First-principles data

wurtzite BeS (P63mc), temperature: 300, grain: 1000 / r2SCAN / lattice contribution to the c-axis thermal conductivity at room temperature from Boltzmann transport theory at the r2SCAN level: 115.93 W m⁻¹ K⁻¹
V2W2FeB4 (C2/m) / r2SCAN / formation enthalpy: -0.60 eV/atom
Zn2TiGeN4 (I-4), (103) surface / r2SCAN (remark: may be polar) / surface energy γ: 2.26 J m-2
ordered HgAs1.5P0.5 (P21) / derived from AMSET without the carriers' screening of phonons (r2SCAN's bands fitted to HSE06's, with spin-orbit coupling), and from the phonons' Boltzmann equation (r2SCAN) / ZT_max (p-type, T = 600 K, κph scaled from 300 K): 1.78